Compound  Space group  System  Method  Remark  Result
ilmenite ZnSnO3  -  cadmium at the tin position, 7.14% Cd  GGA-PBEsol  -  M_tot per cell 2 μ_B; largest on-site spin moment 0.209 μ_B
Cr4CoGaS8  F-43m  bismuth at the sulfur position (next to 1 Co and 3 Cr), 1 in 32  HSE12s  doubtful: the cells may be in different spin or electronic states, so their differences needn't come from the stated change  M_tot per cell 61 μ_B
RaThN2  P63/mmc  neutral Ra vacancy, 32-atom cell  mBEEF  -  M_tot per cell 1.999 μ_B; largest on-site spin moment 0.129 μ_B
RaMn2O3  C2/m  iron at the manganese position, 1 in 12  DFT-LDA  -  M_tot per cell 0.930 μ_B; largest on-site spin moment 4.100 μ_B
CdZn2S3  P6_3mc  gold at the zinc position (site 2 of 2), 1 in 16  vdW-DF2  doubtful: the moment doesn't fit the electron count, so bands are partly filled on this k-mesh  M_tot per cell 0.554 μ_B; largest on-site spin moment 0.142 μ_B
chalcopyrite ZnSiP2  -  bismuth at the silicon position, 1 in 8  TM  doubtful  M_tot per cell 0.106 μ_B; largest on-site spin moment 0.009 μ_B
CeAgAs2  P4/nmm  neutral Ce vacancy, 32-atom cell  r²SCAN  doubtful  M_tot per cell 1.252 μ_B
InTeI  C2/m  neutral In vacancy, 36-atom cell  r2SCAN+D3(BJ)  -  M_tot per cell 1 μ_B; largest on-site spin moment 0.387 μ_B
SrYF5  C2/c  Ti substituting for Y, 1 in 4  r²SCAN  -  M_tot per cell 1 μ_B; largest on-site spin moment 0.821 μ_B
stibnite Sb2S3  Pnma  palladium at the antimony position (3-fold site), 1 in 16  r2SCANh  doubtful  M_tot per cell 0.500 μ_B; largest on-site spin moment 0.064 μ_B
Ti3SnO8  P2  nitrogen at the oxygen position (site 2 of 4), 1 in 32  GGA-PBEsol  -  M_tot per cell 1 μ_B; largest on-site spin moment 0.576 μ_B
HgMnO3  R-3  neutral hydrogen interstitial defect, 30-atom cell  r2SCAN-L  -  M_tot per cell 1 μ_B; largest on-site spin moment 3.459 μ_B
SnCl2  C2/m  neutral copper interstitial defect, 27-atom cell  rVV10  -  M_tot per cell 1 μ_B; largest on-site spin moment 0.157 μ_B
TiSn3S2Se6  P3m1  scandium at the titanium position, 1 in 4  HSE06+D3(BJ)  doubtful  M_tot per cell 0.000 μ_B; largest on-site spin moment 0.000 μ_B
Ca2LaTaO6  Pc  silver at the calcium position (4-fold site), 1 in 8  GGA-PBEsol  -  M_tot per cell 1 μ_B; largest on-site spin moment 0.366 μ_B
Hf3ZrS6Se2  P3m1  neutral vacant sulfur site (site 3 of 6), 48-atom cell  rVV10  doubtful: the moment doesn't fit the electron count, so bands are partly filled on this k-mesh  M_tot per cell 1.605 μ_B; largest on-site spin moment 0.167 μ_B